Computed values

## KGeF2Cl [P21/m], neutral F vacancy, 40-atom cell, from the pure elements
LDA results
remark: doubtful: it includes the strain energy of another functional's geometry
energy of formation: 5.0 eV

## LaPdSb2 [P4/nmm], (100) surface, 6.7 Å film
optB88-vdW results
WF: 4.0 eV